Within r2SCAN+rVV10, an α-In2Se3-type monolayer of GaInS3 (S-Ga-S-In-S from the bottom) (the polar form is the one with its fourfold metal below, in a form with sixfold metals and the middle anion centred (AbCaB), on the polar form's lattice) (remark: not checked against measurements) is found to have a ΔE relative to the polar phase of 536.28 meV per 5-atom cell.